Within GGA-PBE, Y2MnCoO6 (P-6m2) (+2% biaxial strain in the (11-20) plane) (remark: not the ground state) is found to have a density of electronic states g(E) within roughly 0.2 eV on either side of the Fermi level of 0.411 states/eV per atom, a spin polarization near the Fermi level of -66.56 % and a maximum site-projected spin moment of 3.613 Bohr magnetons. tetragonal Mn<sub>3</sub>Fe<sub>2</sub>Ni<sub>5</sub> (No. 123) was studied in GGA-PBE, where its density of electronic states g(E) within roughly 0.2 eV on either side of the Fermi level equals 0.927 states/eV per atom, its spin polarization near the Fermi level equals -64.10 % and its maximum site-projected spin moment equals 3.481 Bohr magnetons. Within GGA-PBEsol, tetragonal W<sub>2</sub>HfCN<sub>2</sub> (No. 139) is found to have a density of electronic states g(E) within roughly 0.2 eV on either side of the Fermi level of 0.465 states/eV per atom. Within GGA-PBE, a sheet of NbWSe4 is found to have a density of electronic states g(E) within roughly 0.2 eV on either side of the Fermi level of 0.577 states/eV per atom.